{"compound": "an interstitial O2 molecule in amorphous InGaZnO4", "system": "at a site beside a void where it rests at charge 0 as a triplet O2 molecule, with O bonded to In at 2.62 Å, and O bonded to no metal", "method": "HSE06", "remark": "a learned potential made the glass; not checked against measurements, and a related check on crystals missed; one site in one model", "charge-state transition level (0/-1) under the CBM [eV]": 0.64}